DFT results

crystal, system, functional, remark, ionization energy [eV]
PbSe (lead selenide), "free-standing 2D crystal, two layers, parallel, Pb over a hollow", DFT-LDA, doubtful, 5.96